At the PET-OMat-S (machine-learned potential) level, rock-salt calcium selenide ([111] axis strained uniaxially by +1%) shows an atomic volume of 26.7 A^3/atom.